Calculated properties

PBE+D3 predicts that Cs₂TeI₆ [Fm3̄m] has a lattice parameter a of 11.691 Å. Experimentally, it has a = 11.7 Å (K2PtCl6 type, X-ray powder diffraction).
r2SCAN0 predicts that perovskite KMgF₃ has a lattice parameter a of 3.956 Å. Experimentally, it has a = 4.003 Å (parascandolaite).